First-principles data

[WC] Cu2InAlO4 [P-3m1, No. 164] (remark: doubtful): harmonic mean of the directional hole effective masses = 3.275 mₑ
[SCAN] beta-quartz GeO2 (remark: doubtful): harmonic mean of the directional hole effective masses = 3.409 mₑ
[r2SCAN] Al4P3As [Cm, No. 8], uniaxial [010] strain of -1.2%: harmonic mean of the directional hole effective masses = 0.340 mₑ, strain energy per atom = 1.289 meV/atom, uniaxial stress (tension positive) = -1.636 GPa
[PBEsol] MgZnO2 [P3m1, No. 156], (10-10)-plane biaxial strain: -1% (remark: doubtful): harmonic mean of the directional hole effective masses = 0.743 mₑ
[PBEsol] Ba2PbZr3O9 [P4/mmm, No. 123], pressure: 5 GPa (remark: doubtful): harmonic mean of the directional hole effective masses = 1.576 mₑ
[PBE+rVV10L] In4Se3S [P3m1, No. 156]: harmonic mean of the directional hole effective masses = 0.146 mₑ
[WC] Mg3Be3Zn2S8 [C2/m, No. 12]: harmonic mean of the directional hole effective masses = 0.783 mₑ
[PBEsol] CdZn3O4 [C2/m] (remark: doubtful): harmonic mean of the directional hole effective masses = 0.736 mₑ